First-principles data

Rb5TlO4 in Cmc21 by r2SCAN meta-GGA -> D_calc 4.68 g cm⁻³, E_hull (compound itself excluded from the hull) 26 meV atom⁻¹, atomisation energy per atom 2.89 eV atom⁻¹
Sr₅Si₃ in I4/mcm, No. 140 by DFT (PBE) -> D_calc 3.36 g cm⁻³, E_hull (compound itself excluded from the hull) -2 meV atom⁻¹, atomisation energy per atom 3.12 eV atom⁻¹, DOS(EF) 0.369 per eV per atom